Relaxed structures from a DFT study of these cases:
- a Si dangling bond (backed by two Si and one O) with added H near the interface of Al2O3/SiO2 on Si(001)
- a Si dangling bond (backed by two Si and one O) near the interface of Al2O3/SiO2 on Si(001)

They can include metastable forms and reference structures, such as a clean host or a free molecule. Learned potentials proposed many of the starting structures, and made any amorphous part.

A periodic cell (Al42H5O119Si118, net moment 1 μB), relaxed in r2SCAN:
284
Lattice="10.8885 0 0 0 10.8885 0 -0.3053 0.1939 35.7492" pbc="T T T"
Si 7.057 7.111 0.059
Si 1.043 6.593 0.27
Si 6.599 1.162 0.429
Si 9.225 9.401 0.379
Si 3.602 3.591 0.522
Si 9.823 4.294 0.514
Si 1.988 1.841 0.596
Si 4.299 9.972 0.553
Si 8.125 5.538 1.55
Si 5.462 8.18 1.523
Si 2.679 5.462 1.597
Si 10.872 8.236 1.613
Si 5.428 2.742 1.734
Si 8.137 0.025 1.775
Si 0.144 2.756 1.762
Si 2.856 0.196 1.992
Si 4.099 6.825 2.922
Si 9.582 1.398 3.038
Si 6.823 4.167 2.983
Si 9.48 6.872 2.982
Si 1.362 9.602 3.008
Si 1.412 4.171 3.139
Si 6.772 9.512 3.063
Si 4.22 1.479 3.317
Si 2.771 8.241 4.298
Si 0.017 0.037 4.423
Si 8.206 2.786 4.361
Si 5.459 5.505 4.366
Si 10.803 5.493 4.356
Si 8.175 8.207 4.415
Si 2.771 2.842 4.536
Si 5.521 10.875 4.523
Si 1.151 7.08 5.514
Si 1.392 1.4 5.791
Si 6.919 1.384 5.786
Si 4.216 4.116 5.831
Si 9.541 4.115 5.792
Si 6.825 6.836 5.766
Si 4.099 9.526 5.805
Si 9.527 9.587 5.782
H 2.059 6.122 6.444
Si 5.551 2.72 7.134
Si 8.183 5.48 7.139
Si -0.008 8.252 7.133
Si 2.753 10.918 7.141
Si 8.226 0.048 7.173
Si 0.041 2.754 7.156
Si 5.484 8.178 7.159
Si 3.022 5.248 7.434
Si 4.151 1.38 8.485
Si 9.601 1.377 8.537
Si 6.846 4.116 8.511
Si 9.582 6.825 8.493
Si 1.415 9.539 8.496
Si 6.862 9.546 8.521
Si 1.403 4.051 8.601
Si 4.18 6.86 8.613
Si 8.233 2.774 9.836
Si 2.827 2.717 9.905
Si 5.498 5.449 9.921
Si 0.055 5.501 9.896
Si 2.748 8.2 9.904
Si 8.25 8.184 9.885
Si 0.071 10.866 9.874
Si 5.462 10.881 9.863
Si 6.84 1.406 11.129
Si 1.485 1.301 11.194
Si 9.579 4.116 11.223
Si 6.873 6.811 11.23
Si 4.122 4.128 11.316
Si 1.411 6.858 11.31
Si 4.116 9.52 11.281
Si 9.648 9.497 11.287
Si 8.229 0.073 12.433
Si 0.145 2.721 12.439
Si 5.539 2.725 12.572
Si 8.193 5.463 12.601
Si 5.494 8.128 12.603
Si 2.742 5.504 12.707
Si 2.756 10.864 12.662
Si 0.1 8.161 12.797
Si 9.63 1.419 13.732
Si 6.885 9.617 13.766
Si 4.147 1.393 13.905
Si 1.305 4.067 13.959
Si 6.886 4.053 13.986
Si 9.526 6.709 14.072
Si 4.181 6.812 14.116
Si 1.481 9.592 14.225
Si 8.68 3.038 15.119
Si 8.392 8.496 15.12
Si 2.935 2.929 15.191
Si 5.433 10.796 15.15
Si 10.361 4.831 15.264
Si 5.264 5.08 15.348
Si 10.582 10.809 15.262
O 9.61 9.517 15.439
Si 3.229 8.514 15.474
O 4.04 4.044 15.634
O 4.415 9.611 15.636
H 6.078 0.505 16.347
O 8.291 2.195 16.495
O 2.332 2.333 16.588
O 7.689 8.335 16.599
O 10.458 0.655 16.728
H -0.121 5.122 16.668
O 5.825 5.356 16.848
O 2.983 8.126 17.068
Si 9.199 1.321 17.533
O 7.897 6.237 18.081
Si 8.083 7.822 18.056
Si 2.572 2.361 18.177
Si 6.518 5.407 18.292
O 3.859 10.389 18.25
O 8.335 0.263 18.38
O 9.819 2.431 18.536
Si 3.285 8.887 18.464
O 4.145 1.998 18.557
O 9.581 8.074 18.619
O 2.289 3.821 18.845
O 1.622 1.271 18.893
O 6.947 4.002 18.969
O 7.083 8.639 19.166
O 1.851 9.022 19.234
Si 4.338 0.592 19.328
O 5.67 6.14 19.411
O 4.217 8.275 19.589
Al 7.608 10.349 19.717
O 5.846 0.233 19.913
Si 9.941 2.713 20.096
Al 5.75 7.704 20.083
Si 9.683 8.012 20.249
O 0.088 3.916 20.304
Si 1.706 4.034 20.348
Al 1.535 1.018 20.592
Si 7.061 3.792 20.57
O 9.18 9.535 20.637
O 3.488 0.687 20.76
O 10.543 1.329 20.848
O 8.522 3.07 20.771
Si 1.556 8.77 20.774
O 2.147 5.428 20.939
O 8.915 6.788 20.876
O 0.265 7.863 20.86
O 5.887 2.812 21.04
O 2.147 2.67 21.242
O 7.806 0.451 21.329
Al 6.253 1.184 21.436
O 1.365 10.264 21.491
O 7.151 5.042 21.626
Al 9.5 10.957 21.668
O 6.074 7.924 21.777
O 2.522 8.155 21.941
Al 3.553 1.925 22.233
Al 8.798 5.623 22.15
Al 2.843 6.386 22.17
O 4.465 5.826 22.494
O 5.15 1.159 22.801
O 9.857 4.518 22.886
Al 6.252 5.975 23.026
Al 2.347 9.921 23.055
Al 5.568 8.624 23.254
O 10.028 10.837 23.272
O 2.586 0.822 23.371
O 3.356 3.162 23.547
O 8.062 6.441 23.544
O 4.048 9.543 23.517
O 2.322 5.825 23.777
Al 4.009 4.768 23.921
O 5.878 4.55 24.049
O 6.402 9.991 24.089
O 0.499 2.469 24.243
Al 4.933 10.997 24.173
O 5.791 7.269 24.304
Al 10.107 3.742 24.374
Al 10.193 1.153 24.482
Al 2.202 2.19 24.517
O -0.151 7.532 24.452
O 1.666 9.425 24.616
Al 1.029 6.283 24.838
Al 9.006 7.205 24.789
O 8.955 2.349 24.884
O 8.834 8.945 25.032
Al -0.144 9.274 25.216
O -0.066 4.968 25.421
Al 7.324 9.619 25.549
O -0.106 0.164 25.738
O 4.099 4.724 25.701
Al 3.131 9.394 25.685
Al 5.938 4.258 25.783
O 4.161 10.947 25.754
O 3.747 7.771 25.921
O 5.78 2.319 25.967
Al 5.389 7.194 26.026
Al 7.634 2.132 26.202
O 2.666 2.182 26.223
O 7.695 0.237 26.313
O 7.622 3.934 26.352
O 1.479 6.564 26.528
O 8.857 6.75 26.517
O 6.232 8.669 26.632
O 6.287 5.848 26.726
Al 4.329 1.719 26.828
O -0.15 9.068 27.036
Al 3.331 4.699 27.249
Al 0.276 5.353 27.207
Al 7.983 5.386 27.314
O 2.488 9.216 27.339
Al 2.619 7.449 27.545
Al 0.178 10.983 27.473
O 1.648 4.229 27.564
O -0.062 2.074 27.701
Al 9.603 7.932 27.731
O 9.652 4.52 27.82
Al 1.659 2.418 27.879
O 8.1 1.917 27.954
O 4.188 3.321 27.994
O 3.9 6.21 27.96
O 1.77 0.583 28.076
Al 8.121 10.973 28.061
O 8.184 8.903 28.242
O 4.369 0.713 28.413
Al 9.463 2.866 28.429
Al 6.404 8.758 28.436
O 10.572 6.624 28.498
Al 3.04 10.363 28.503
O 9.775 10.854 28.71
O 4.642 9.036 28.891
O 6.676 10.719 29.009
O 8.083 5.759 29.328
O 6.03 7.127 29.418
O 2.312 7.242 29.416
Si 5.477 0.705 29.718
O 2.262 2.725 29.687
Al 9.899 5.299 29.667
Al 4.128 6.724 29.689
Al 4.041 3.267 29.767
O 9.35 3.551 30.051
O 5.367 2.213 30.23
O 0.8 4.837 30.241
O 2.838 9.887 30.21
O 4.095 5.014 30.435
Si 9.946 10.754 30.357
Si 7.108 6.47 30.455
Si 4.322 9.24 30.524
O 0.561 0.186 30.682
Al 1.22 6.708 30.735
O 9.686 9.21 30.698
O 8.922 0.917 30.938
Si 1.374 3.436 30.942
O 10.249 6.632 31.007
O 5.151 10.56 30.953
O 4.341 7.814 31.181
O 7.844 7.649 31.277
Al 9.421 2.504 31.476
Al 1.7 10.139 31.509
Si 9.395 7.91 31.577
O 0.253 2.674 31.746
O 6.579 5.587 31.713
O 2.687 3.612 31.945
O 1.184 8.456 31.939
Si 3.367 5.087 31.993
O 2.229 6.162 32.033
O 8.282 2.892 32.66
O 2.592 10.967 32.713
O 4.459 5.312 33.123
O 9.811 8.071 33.134
Si 6.044 5.569 33.281
Si 0.498 8.39 33.451
O 0.621 9.912 33.981
Si 7.735 3.136 34.108
O 6.639 4.323 34.078
Si 1.99 10.803 34.178
O 6.297 6.836 34.279
O 1.135 7.379 34.529
O 7.002 1.872 34.807
O 1.55 1.309 34.862
H 3.66 4.006 34.855
O 8.974 3.599 35.032
H 9.427 10.346 34.966
O 2.987 9.86 35.052
O 7.855 8.476 35.547
O 5.154 0.275 35.707
O 10.537 5.62 35.657

A periodic cell (Al42H5O119Si118, charge +1), relaxed in r2SCAN:
284
Lattice="10.8885 0 0 0 10.8885 0 -0.3053 0.1939 35.7492" pbc="T T T"
Si 7.111 7.092 0.045
Si 1.071 6.57 0.25
Si 6.62 1.146 0.414
Si 9.259 9.395 0.372
Si 3.612 3.553 0.505
Si 9.837 4.277 0.511
Si 4.319 9.946 0.539
Si 2.003 1.792 0.603
Si 5.511 8.165 1.489
Si 2.703 5.438 1.574
Si 8.173 5.535 1.577
Si 0.016 8.22 1.603
Si 0.152 2.72 1.742
Si 5.451 2.732 1.712
Si 8.153 10.896 1.767
Si 2.879 0.147 2.005
Si 4.159 6.801 2.865
Si 9.594 1.375 3.033
Si 6.845 4.154 2.971
Si 9.536 6.879 3.008
Si 1.379 9.551 3.033
Si 1.429 4.136 3.105
Si 6.792 9.499 3.054
Si 4.242 1.466 3.295
Si 5.477 5.491 4.35
Si 2.849 8.189 4.276
Si 0.041 0.028 4.424
Si 8.215 2.775 4.35
Si 10.848 5.454 4.375
Si 8.183 8.193 4.416
Si 2.791 2.826 4.513
Si 5.534 10.873 4.512
Si 1.615 6.629 5.527
Si 1.392 1.414 5.783
Si 6.892 1.417 5.778
Si 9.537 4.105 5.792
Si 4.168 4.163 5.818
Si 6.816 6.841 5.76
Si 4.11 9.529 5.798
Si 9.492 9.627 5.768
H 0.868 7.76 6.349
Si 2.747 0.044 7.126
Si 5.515 2.761 7.129
Si 8.165 5.483 7.125
Si 8.194 0.086 7.186
Si 0.033 2.761 7.158
Si 2.794 5.475 7.19
Si 5.482 8.192 7.16
Si 10.714 8.428 7.352
Si 4.131 1.406 8.479
Si 9.575 1.41 8.542
Si 1.388 4.133 8.533
Si 6.82 4.141 8.51
Si 9.521 6.811 8.54
Si 4.103 6.879 8.542
Si 6.838 9.575 8.525
Si 1.419 9.627 8.564
Si 8.204 2.805 9.841
Si 2.805 2.784 9.863
Si 0.046 5.517 9.91
Si 5.438 5.482 9.883
Si 2.737 8.219 9.912
Si 8.208 8.222 9.908
Si 0.035 10.934 9.915
Si 5.441 10.916 9.868
Si 6.814 1.442 11.137
Si 1.463 1.39 11.185
Si 9.544 4.151 11.228
Si 6.806 6.843 11.218
Si 4.096 4.161 11.309
Si 1.39 6.889 11.315
Si 9.619 9.532 11.301
Si 4.093 9.559 11.281
Si 8.199 0.109 12.444
Si 0.114 2.774 12.452
Si 5.515 2.768 12.578
Si 8.141 5.497 12.591
Si 5.458 8.166 12.613
Si 2.732 10.928 12.637
Si 2.719 5.534 12.712
Si 0.076 8.195 12.791
Si 9.601 1.462 13.733
Si 6.858 9.649 13.774
Si 4.123 1.433 13.904
Si 1.278 4.108 13.974
Si 6.855 4.096 14.005
Si 9.493 6.741 14.048
Si 4.15 6.844 14.126
Si 1.452 9.65 14.187
Si 8.655 3.074 15.131
Si 8.379 8.526 15.11
Si 2.906 2.958 15.201
Si 5.402 10.829 15.153
Si 10.327 4.875 15.264
Si 10.561 10.849 15.253
Si 5.235 5.12 15.384
Si 3.176 8.564 15.443
O 9.603 9.545 15.396
O 4.007 4.08 15.623
O 4.378 9.641 15.612
H 6.044 0.537 16.35
O 8.277 2.221 16.497
O 2.312 2.35 16.589
O 7.7 8.351 16.586
O 10.439 0.682 16.717
H 10.723 5.199 16.663
O 5.769 5.379 16.891
O 2.865 8.191 17.015
Si 9.184 1.343 17.541
O 7.889 6.241 18.038
Si 8.083 7.827 18.047
Si 2.561 2.368 18.183
O 3.842 10.395 18.237
Si 6.516 5.422 18.319
O 8.324 0.275 18.37
Si 3.226 8.906 18.426
O 4.135 1.999 18.545
O 9.814 2.451 18.534
O 9.579 8.065 18.618
O 2.288 3.829 18.846
O 1.61 1.277 18.889
O 6.946 4.01 18.975
O 7.076 8.656 19.124
O 1.82 9.061 19.238
Si 4.327 0.592 19.32
O 5.722 6.156 19.471
O 4.172 8.203 19.471
Al 7.6 10.35 19.713
O 5.835 0.234 19.895
Al 5.719 7.763 20.046
Si 9.945 2.722 20.099
O 0.095 3.925 20.304
Si 9.681 8.011 20.252
Si 1.714 4.038 20.357
Al 1.528 1.014 20.591
Si 7.06 3.79 20.579
O 9.176 9.536 20.627
O 3.477 0.68 20.75
O 10.541 1.331 20.838
O 8.527 3.08 20.771
Si 1.551 8.776 20.78
O 2.176 5.424 20.948
O 8.911 6.786 20.877
O 0.265 7.86 20.864
O 5.887 2.806 21.041
O 2.148 2.666 21.24
O 7.802 0.46 21.308
Al 6.24 1.172 21.43
O 1.357 10.264 21.505
O 7.158 5.03 21.65
O 6.025 8.16 21.69
Al 9.49 10.962 21.662
O 2.546 8.162 21.923
Al 8.816 5.611 22.147
Al 3.545 1.918 22.238
Al 2.88 6.394 22.168
O 4.505 5.836 22.514
O 5.138 1.143 22.794
O 9.877 4.506 22.88
Al 6.285 5.902 23.087
Al 2.345 9.922 23.065
Al 5.571 8.65 23.244
O 10.007 10.847 23.267
O 2.582 0.818 23.374
O 3.35 3.156 23.548
O 8.078 6.408 23.556
O 4.034 9.535 23.589
O 2.343 5.826 23.771
Al 4.004 4.759 23.93
O 5.876 4.502 24.078
O 6.408 10.006 24.098
O 0.5 2.454 24.248
Al 4.944 11.011 24.196
O 5.832 7.276 24.27
Al 10.117 3.73 24.372
Al 10.187 1.143 24.491
Al 2.201 2.181 24.526
O -0.141 7.514 24.456
O 1.661 9.41 24.616
Al 1.045 6.268 24.834
Al 9.02 7.189 24.796
O 8.957 2.35 24.897
O 8.846 8.928 25.029
Al -0.132 9.255 25.226
O -0.052 4.954 25.419
Al 7.341 9.615 25.542
O -0.109 0.147 25.74
O 4.092 4.703 25.707
Al 3.159 9.373 25.651
Al 5.924 4.23 25.815
O 4.166 10.948 25.772
O 3.771 7.744 25.905
O 5.782 2.291 25.968
Al 5.419 7.195 25.998
Al 7.638 2.115 26.212
O 2.667 2.172 26.232
O 7.715 0.225 26.317
O 7.606 3.912 26.386
O 1.497 6.541 26.526
O 8.87 6.733 26.523
O 6.25 8.663 26.624
O 6.294 5.846 26.71
Al 4.33 1.698 26.832
O -0.138 9.05 27.045
Al 0.286 5.337 27.205
Al 3.328 4.683 27.255
Al 7.986 5.374 27.316
O 2.514 9.198 27.312
Al 2.644 7.435 27.529
Al 0.183 10.966 27.476
O 1.65 4.209 27.579
O -0.057 2.053 27.707
Al 9.615 7.915 27.738
O 9.659 4.506 27.819
Al 1.663 2.397 27.886
O 8.103 1.898 27.965
O 4.204 3.311 27.994
O 3.909 6.188 27.965
O 1.775 0.562 28.081
Al 8.128 10.958 28.065
O 8.194 8.878 28.252
O 4.376 0.701 28.42
Al 9.467 2.851 28.423
Al 6.414 8.74 28.431
O 10.588 6.606 28.505
Al 3.053 10.342 28.484
O 9.78 10.833 28.717
O 4.653 9.015 28.884
O 6.683 10.699 29.01
O 8.09 5.741 29.33
O 6.038 7.109 29.421
O 2.323 7.233 29.405
Si 5.486 0.689 29.719
O 2.281 2.709 29.701
Al 9.903 5.277 29.662
Al 4.135 6.709 29.686
Al 4.06 3.252 29.763
O 9.359 3.533 30.049
O 5.381 2.197 30.236
O 0.807 4.816 30.239
O 2.85 9.873 30.196
O 4.1 4.998 30.444
Si 9.948 10.737 30.363
Si 7.115 6.451 30.456
Si 4.332 9.224 30.515
O 0.562 0.177 30.684
Al 1.221 6.672 30.698
O 9.689 9.195 30.715
Si 1.387 3.42 30.95
O 8.925 0.897 30.952
O 10.258 6.613 31.006
O 5.157 10.543 30.953
O 4.349 7.8 31.179
O 7.852 7.619 31.293
Al 9.434 2.487 31.468
Al 1.711 10.127 31.486
Si 9.404 7.886 31.58
O 6.583 5.56 31.713
O 0.262 2.659 31.753
O 1.193 8.46 31.943
O 2.682 3.615 31.971
Si 3.364 5.088 31.992
O 2.228 6.165 32.018
O 8.302 2.895 32.658
O 2.584 10.943 32.716
O 4.451 5.331 33.133
O 9.826 8.039 33.142
Si 6.043 5.542 33.272
Si 0.512 8.368 33.441
O 0.625 9.871 34.029
Si 7.731 3.122 34.093
O 6.604 4.277 34.072
Si 1.991 10.766 34.177
O 6.344 6.794 34.288
O 1.157 7.349 34.519
O 7.03 1.838 34.797
H 3.648 3.958 34.831
O 1.561 1.272 34.876
O 8.949 3.604 35.04
H 9.459 10.358 34.973
O 3.005 9.834 35.051
O 7.906 8.459 35.54
O 5.162 0.268 35.712
O 10.561 5.595 35.666

A periodic cell (Al42H5O119Si118, charge +1), relaxed in r2SCAN:
284
Lattice="10.8885 0 0 0 10.8885 0 -0.3053 0.1939 35.7492" pbc="T T T"
Si 7.076 7.098 0.062
Si 1.052 6.582 0.252
Si 6.607 1.159 0.414
Si 9.226 9.406 0.359
Si 3.595 3.579 0.511
Si 9.825 4.288 0.517
Si 4.304 9.961 0.548
Si 1.987 1.817 0.611
Si 5.471 8.17 1.512
Si 2.68 5.455 1.589
Si 8.163 5.549 1.584
Si 10.867 8.231 1.59
Si 5.44 2.755 1.706
Si 8.144 0.028 1.765
Si 0.145 2.75 1.762
Si 2.864 0.167 2.007
Si 4.103 6.83 2.905
Si 9.573 1.403 3.034
Si 6.824 4.177 2.978
Si 9.535 6.876 3.022
Si 6.793 9.497 3.044
Si 1.332 9.586 3.004
Si 1.412 4.169 3.131
Si 4.23 1.492 3.292
Si 2.697 8.167 4.29
Si 0.01 0.047 4.419
Si 8.206 2.802 4.357
Si -0.002 5.51 4.425
Si 5.442 5.503 4.358
Si 8.202 8.221 4.416
Si 5.581 0.027 4.484
Si 2.783 2.849 4.521
Si 3.888 9.76 5.566
Si 6.86 6.812 5.734
Si 6.917 1.428 5.802
Si 1.355 1.454 5.774
Si 9.544 4.131 5.785
Si 4.15 4.184 5.836
Si 1.397 6.854 5.77
Si 9.56 9.577 5.791
H 4.53 8.767 6.633
Si 5.518 2.775 7.134
Si 0.043 8.213 7.128
Si 2.69 0.107 7.153
Si 8.249 0.063 7.17
Si 0.024 2.79 7.166
Si 2.761 5.517 7.167
Si 8.199 5.485 7.152
Si 5.692 7.988 7.386
Si 4.148 1.412 8.482
Si 9.604 1.395 8.546
Si 1.41 4.143 8.538
Si 6.846 4.127 8.517
Si 9.584 6.85 8.505
Si 1.409 9.546 8.499
Si 4.098 6.79 8.618
Si 6.91 9.604 8.578
Si 8.229 2.786 9.845
Si 2.815 2.776 9.869
Si 5.477 5.43 9.932
Si 0.051 5.518 9.903
Si 2.758 8.223 9.913
Si 8.267 8.197 9.921
Si 0.075 10.885 9.881
Si 5.446 10.913 9.879
Si 6.833 1.432 11.144
Si 1.476 1.357 11.17
Si 9.566 4.142 11.227
Si 6.84 6.834 11.226
Si 4.108 4.128 11.338
Si 1.407 6.88 11.312
Si 4.111 9.546 11.292
Si 9.657 9.525 11.309
Si 8.222 0.095 12.444
Si 0.131 2.751 12.441
Si 5.534 2.743 12.598
Si 8.168 5.484 12.6
Si 5.481 8.152 12.618
Si 2.749 10.917 12.644
Si 2.732 5.524 12.715
Si 0.104 8.183 12.803
Si 9.62 1.449 13.736
Si 6.882 9.636 13.775
Si 4.139 1.41 13.921
Si 1.295 4.087 13.965
Si 6.875 4.083 14.008
Si 9.518 6.728 14.06
Si 4.167 6.831 14.127
Si 1.477 9.639 14.203
Si 8.673 3.062 15.132
Si 8.398 8.513 15.118
Si 2.92 2.945 15.203
Si 5.428 10.809 15.162
Si 10.351 4.856 15.266
Si 10.579 10.838 15.26
Si 5.25 5.106 15.38
O 9.624 9.531 15.404
Si 3.204 8.547 15.458
O 4.022 4.067 15.622
O 4.416 9.613 15.627
H 6.073 0.52 16.356
O 8.288 2.211 16.497
O 2.318 2.349 16.593
O 7.709 8.348 16.592
O 10.45 0.673 16.723
H -0.131 5.169 16.663
O 5.787 5.369 16.884
O 2.899 8.173 17.033
Si 9.193 1.335 17.544
O 7.894 6.24 18.048
Si 8.088 7.825 18.054
Si 2.565 2.367 18.187
O 3.845 10.395 18.24
Si 6.52 5.418 18.317
O 8.33 0.268 18.373
Si 3.242 8.902 18.442
O 4.14 1.998 18.549
O 9.817 2.444 18.539
O 9.584 8.066 18.624
O 2.291 3.828 18.85
O 1.614 1.276 18.894
O 6.951 4.008 18.979
O 7.08 8.651 19.136
O 1.828 9.048 19.24
Si 4.331 0.591 19.325
O 5.709 6.153 19.457
O 4.187 8.227 19.508
Al 7.605 10.349 19.718
O 5.839 0.232 19.901
Si 9.946 2.72 20.104
Al 5.73 7.748 20.061
O 0.095 3.923 20.306
Si 9.684 8.01 20.257
Si 1.714 4.038 20.359
Al 1.531 1.015 20.596
Si 7.063 3.79 20.583
O 9.178 9.536 20.633
O 3.481 0.682 20.754
O 10.543 1.33 20.844
O 8.528 3.077 20.776
Si 1.554 8.774 20.783
O 2.17 5.426 20.949
O 8.912 6.786 20.88
O 0.267 7.86 20.87
O 5.889 2.806 21.043
O 2.149 2.667 21.243
O 7.804 0.458 21.314
Al 6.244 1.174 21.434
O 1.36 10.264 21.504
O 7.156 5.033 21.649
O 6.043 8.097 21.718
Al 9.493 10.96 21.668
O 2.542 8.161 21.932
Al 3.548 1.92 22.241
Al 8.812 5.615 22.153
Al 2.872 6.392 22.174
O 4.496 5.835 22.514
O 5.141 1.145 22.798
O 9.873 4.51 22.886
Al 6.277 5.92 23.079
Al 2.345 9.922 23.067
Al 5.57 8.642 23.253
O 10.013 10.844 23.272
O 2.583 0.819 23.376
O 3.352 3.157 23.552
O 8.074 6.417 23.558
O 4.037 9.536 23.579
O 2.337 5.825 23.777
Al 4.005 4.761 23.933
O 5.876 4.513 24.076
O 6.407 10.002 24.1
Al 4.942 11.007 24.195
O 0.499 2.457 24.251
O 5.821 7.273 24.285
Al 10.114 3.733 24.377
Al 10.188 1.145 24.493
Al 2.201 2.183 24.528
O -0.144 7.518 24.46
O 1.661 9.415 24.621
Al 1.04 6.271 24.84
Al 9.016 7.193 24.8
O 8.956 2.349 24.897
O 8.843 8.932 25.037
Al -0.135 9.259 25.23
O -0.057 4.957 25.425
Al 7.335 9.615 25.549
O -0.111 0.151 25.745
O 4.094 4.71 25.71
Al 3.153 9.379 25.662
Al 5.927 4.237 25.812
O 4.165 10.95 25.771
O 3.763 7.75 25.913
O 5.78 2.299 25.972
Al 5.41 7.194 26.011
Al 7.636 2.119 26.212
O 2.666 2.175 26.234
O 7.707 0.228 26.32
O 7.611 3.919 26.379
O 1.49 6.547 26.531
O 8.868 6.737 26.528
O 6.244 8.664 26.631
O 6.291 5.846 26.72
Al 4.329 1.704 26.835
O -0.142 9.055 27.05
Al 0.282 5.341 27.211
Al 3.327 4.688 27.258
Al 7.984 5.377 27.319
O 2.508 9.205 27.322
Al 2.638 7.44 27.534
Al 0.18 10.971 27.481
O 1.649 4.215 27.581
O -0.06 2.06 27.709
Al 9.611 7.92 27.744
O 9.655 4.511 27.826
Al 1.66 2.403 27.888
O 8.099 1.904 27.965
O 4.199 3.314 27.998
O 3.906 6.195 27.968
O 1.772 0.569 28.085
Al 8.123 10.963 28.067
O 8.19 8.884 28.255
O 4.373 0.705 28.423
Al 9.464 2.854 28.427
Al 6.41 8.746 28.437
O 10.583 6.611 28.513
Al 3.049 10.349 28.493
O 9.774 10.842 28.721
O 4.649 9.021 28.891
O 6.679 10.705 29.016
O 8.085 5.745 29.339
O 6.034 7.115 29.427
O 2.318 7.238 29.409
Si 5.482 0.694 29.724
O 2.276 2.714 29.705
Al 9.895 5.28 29.668
Al 4.131 6.715 29.69
Al 4.055 3.257 29.767
O 9.353 3.534 30.053
O 5.376 2.203 30.24
O 0.8 4.818 30.242
O 2.846 9.881 30.206
O 4.094 5.003 30.447
Si 9.943 10.742 30.366
Si 7.11 6.458 30.463
Si 4.328 9.229 30.522
O 0.558 0.184 30.683
Al 1.214 6.673 30.698
O 9.688 9.198 30.714
O 8.92 0.899 30.961
Si 1.38 3.423 30.953
O 10.254 6.617 31.013
O 5.154 10.549 30.959
O 4.344 7.805 31.185
O 7.849 7.627 31.297
Al 9.428 2.49 31.474
Al 1.706 10.139 31.493
Si 9.401 7.893 31.584
O 6.574 5.573 31.724
O 0.256 2.662 31.757
O 2.673 3.62 31.975
Si 3.356 5.092 31.994
O 2.221 6.172 32.019
O 1.189 8.475 31.954
O 8.299 2.905 32.664
O 2.567 10.962 32.727
O 4.441 5.329 33.136
O 9.818 8.05 33.146
Si 6.031 5.551 33.281
Si 0.504 8.381 33.449
O 0.61 9.884 34.042
Si 7.725 3.129 34.099
O 6.603 4.29 34.079
Si 1.973 10.784 34.187
O 6.312 6.801 34.304
O 1.149 7.36 34.524
O 7.013 1.846 34.793
H 3.634 3.985 34.839
O 1.541 1.289 34.888
H 9.416 10.359 34.949
O 8.939 3.6 35.056
O 2.988 9.851 35.06
O 7.847 8.484 35.548
O 5.151 0.277 35.72
O 10.543 5.607 35.662
